Simulation summary

Mg4RhPd2Au (space group R-3m), neutral Au vacancy, 32-atom cell, from the pure elements
functional: PET-MAD-S 1.6 (machine-learned potential)
E_form: 1.34 eV

orthorhombic strontium stannate (SrSnO3) (space group C2221), point defect Vac_O× (site 3 of 4), 40-site supercell, all Δμ = 0 relative to the elemental phases
functional: PBEsol
E_form: 3.75 eV

tetragonal AgCo4Ni3 (space group P-4m2), point defect Vac_Co× (site 1 of 3), 32-site supercell, all Δμ = 0 relative to the elemental phases
functional: PBEsol
E_form: 1.99 eV

tetragonal Mg4NiRh (space group P4/mmm), point defect Vac_Rh×, 24-site supercell, all Δμ = 0 relative to the elemental phases
functional: PBEsol
E_form: 1.41 eV

monoclinic Pb8S5Se3 (space group Pm), point defect Vac_Se× (site 3 of 3), 32-site supercell, all Δμ = 0 relative to the elemental phases
functional: LDA
remark: doubtful: it includes the strain energy of another functional's geometry
E_form: 2.48 eV

cubic Nb3Ru (space group Pm-3n), point defect C_i×, 32-atom simulation cell, Ru-rich chemical potentials
functional: AM05
remark: doubtful: it includes the strain energy of another functional's geometry
E_form: 1.05 eV

HfNi2As2 (space group P-3m1), neutral Hf vacancy, 30-atom cell, from the pure elements
functional: HSE06
remark: doubtful: it includes the strain energy of another functional's geometry
E_form: 3.87 eV

tetragonal GaPt6Y (space group P4/mmm), point defect Vac_Pt× (next to 2 Ga, 8 Pt and 2 Y), 32-site supercell, all Δμ = 0 relative to the elemental phases
functional: PBEsol
E_form: 1.46 eV

rhombohedral Ba2IKO6 (space group R-3), point defect Vac_O×, 30-site supercell, all Δμ = 0 relative to the elemental phases
functional: SevenNet-0 (machine-learned potential)
E_form: 2.34 eV

hexagonal As3Rh6SiSr (space group P-6m2), point defect Rh_i×, 33-site supercell, all Δμ = 0 relative to the elemental phases
functional: AM05
remark: doubtful: it includes the strain energy of another functional's geometry
E_form: 4.00 eV

β1-F6K2Th, point defect Vac_K×, 27-site supercell, all Δμ = 0 relative to the elemental phases
functional: r²SCAN
E_form: 7.40 eV

orthorhombic Al2AsGa2P3 (space group Cmm2), point defect P_As×, 32-site supercell, all Δμ = 0 relative to the elemental phases
functional: WC
remark: doubtful: it includes the strain energy of another functional's geometry
E_form: -0.26 eV

orthorhombic Co3IrSi2 (space group Pmc21), point defect Si_Co× (next to 4 Co, 4 Ir and 5 Si), 24-site supercell, all Δμ = 0 relative to the elemental phases
functional: MACE-MPA-0 (machine-learned potential)
E_form: 0.37 eV

monoclinic AsBa2SbZn (space group P21/m), point defect Vac_Ba× (3-fold site), 30-site supercell, all Δμ = 0 relative to the elemental phases
functional: r2SCAN+SOC
remark: doubtful: it includes the strain energy of another functional's geometry
E_form: 4.89 eV

triclinic C6Hf3NbTa2 (space group P-1), point defect Nb_Hf× (site 1 of 2), 24-site supercell, all Δμ = 0 relative to the elemental phases
functional: HSE06
remark: doubtful: it includes the strain energy of another functional's geometry
E_form: 0.95 eV

monoclinic Al3Ga3N7Sc (space group Cm), point defect Vac_Al× (site 3 of 3), 42-site supercell, all Δμ = 0 relative to the elemental phases
functional: r2SCAN+rVV10
remark: doubtful: it includes the strain energy of another functional's geometry
E_form: 9.40 eV